Computed values

crystal & symmetry & case & functional & result \\
\hline
trirutile LiNbWO6 & - & (100) slab, outermost layer 3 O, subsurface LiNbW & r²SCAN & outer atoms move out from slab middle (O) 0.11 Å \\
Cs2PSe5 & P-1 & (001) slab, outermost layer Se, subsurface Cs & r2SCAN+rVV10 & outer atoms move out from slab middle (Se) -0.53 Å \\